Calculated properties

* amorphous InGaZnO4 of low density (5.24 g/cm³), O atom (bonded to 2 In and 1 Ga; 3.36 Å from the defect) at interstitial H (charge -1; as a hydroxyl; nearest metals Ga at 2.4 Å, Zn at 2.5 Å, Ga at 3.1 Å, Ga at 3.6 Å and Zn at 3.6 Å): HSE06 on r²SCAN geometries (remark: such values missed their lab check; a learned potential made the glass; it may ionize in a larger cell; metals trap two of the electrons, and in HSE06 such forms are almost never as stable as charge +1; includes a lasting rearrangement of the glass) C_Q (e²qQ/h) of ¹⁷O 3.98 MHz